r2SCAN molecular dynamics predicts that the recoil ejection of Zn from the surface of bare zinc-blende ZnS(110) (1.22 nm² slab at 0 K, Zn launched at 7.413 eV along the outward normal from 0.56 Å below the top atom, 3 bonds to substrate S, single run) has an E_kin,⊥ of the Zn atom at 12.76 fs of 6.82 eV, an E_kin,⊥ of the Zn atom at 23.02 fs of 6.01 eV, an E_kin,⊥ of the Zn atom at 36.45 fs of 4.72 eV, an E_kin,⊥ of the Zn atom at 49.23 fs of 3.45 eV, an E_kin,⊥ of the Zn atom at 67.81 fs of 1.98 eV and an E_kin,⊥ of the Zn atom at 91.54 fs of 1.11 eV.